Simulation summary

## trigonal As2 O6 Sn1 Tl2 [#164]
the RPA on parting layers (on PBEsol's orbitals, with r2SCAN+rVV10's spacing and relaxation) results
RPA exfoliation energy: 20.6 meV/Å²